Computed values

Calculations on NiAs-type TiAs with DFT-r2SCAN yield an elongation of the equilibrium shape of 1.11, a flatness of the equilibrium shape of 1, a share of the equilibrium shape on its main form of face of 41 %, a mean surface energy of the equilibrium shape of 1.37 J/m², a formation energy of a 5 nm particle of -0.861 eV per atom and a sphericity of the equilibrium shape of 0.95.
With DFT-r2SCAN, we obtain for ThGeO4 (space group I4_1/a, #88) an elongation of the equilibrium shape of 1, a flatness of the equilibrium shape of 1.14, a share of the equilibrium shape on its main form of face of 36 %, a mean surface energy of the equilibrium shape of 1.22 J/m², a formation energy of a 5 nm particle of -2.885 eV per atom and a sphericity of the equilibrium shape of 0.96.
Calculations on Sc5Zr4N10 (space group C2/m, #12) with DFT-r2SCAN yield an elongation of the equilibrium shape of 1, a flatness of the equilibrium shape of 1.03, a share of the equilibrium shape on its main form of face of 34 %, a mean surface energy of the equilibrium shape of 1.34 J/m², a formation energy of a 5 nm particle of -1.845 eV per atom and a sphericity of the equilibrium shape of 0.81.
With DFT-r2SCAN, we obtain for MgCo (space group Fd-3m) an elongation of the equilibrium shape of 1, a flatness of the equilibrium shape of 1, a mean surface energy of the equilibrium shape of 1.224 J/m², a formation energy of a 5 nm particle of 0.193 eV per atom and a sphericity of the equilibrium shape of 0.92.